Calculated properties

Calculations on the Pd epilayer grown at 0.05 monolayers/s on a +2%-strained Pd(100) substrate held at 400 K with VASP (PBE) yield an adatom diffusion barrier on a flat terrace of 0.761 eV, an activation energy for step descent of 0.899 eV, a base-10 logarithm of the areal density of islands in cm⁻² of 12.75, an exposed seed area fraction after 1 ML of deposition of 29.9 % and a fraction of atoms exchanged into the seed layer of 0.0 %.